Calculated properties

[LDA] hafnium chromium nitride HfCrN in Cmmm: density of states within about 0.2 eV of the Fermi level = 0.904 states/eV per atom, largest spin moment on one atom = 0.000 μB
[PBEsol] copper indium tin oxide CuInSn₂O₆ in Pmm2, +2.4% uniaxial strain along [001]: volume = 14 Å³/atom
[PBEsol] lead hafnium tin oxide Pb₂HfSnO₆ in I4mm, on the lattice of Pb2HfTiO6: mean distance to the nearest neighbour = 2.112 Å, mean distance from the Sn site to its 6 nearest neighbours = 2.020 Å
[r2SCAN] HfGe₂SiO₈ in Pmmm: lowest optical phonon at the zone centre (negative if imaginary) = 85.66 cm⁻¹
[PBEsol] ordered Hf₀.₂Zr₀.₈O₂ in I4/m: volume = 11 Å³/atom
[PET-MAD-S 1.6 (machine-learned potential)] gallium aluminum arsenide GaAl₂As₃ in Imm2 (remark: without LO-TO splitting): highest zone-center phonon = 356 cm-1
[optB88-vdW] NaCl-type indium monoselenide: volume = 26 Å³/atom
[PET-MAD-S 1.6 (machine-learned potential)] TiMo2TaS8 in Pmm2 (remark: doubtful: it includes the strain energy of another functional's geometry): formation energy = -1.1 eV/atom